First-principles data

At the PET-MAD-S 1.6 (machine-learned potential) level, PtNiGeSi (P2_1/m) ([010] axis strained uniaxially by +1.5%) shows an energy relative to the unstrained cell of 1.031 meV/atom and a uniaxial stress, positive in tension of 1.520 GPa.

According to GGA-PBEsol, SnGe2N4 (P21/m) (-1.5% biaxial strain in the (100) plane, other dimensions held) has an energy relative to the unstrained cell of 7.645 meV/atom and a mean in-plane stress, positive in tension of -5.832 GPa.